r2SCAN+rVV10 run on low-cristobalite SiO2(101) (single-silanol coverage: 4.9 nm⁻²), band of the Mo-C stretch of CH3 bonded to Mo (one mode per cell) at the reacting site after the step O-MoCl4* + AlMe3 → O-MoMeCl3* + AlMe2Cl (earlier: MoCl5 binds at O-H and loses Cl as HCl), 1.6 nm² supercell (remark: the product may have lower forms) finished: avg. bond length (stretching bonds) = 2.094 angstrom, longitudinal interatomic force constant (Cartesian IFC) of the bond = 10.1 eV/Å², contribution of the assigned motion to the band = 75 %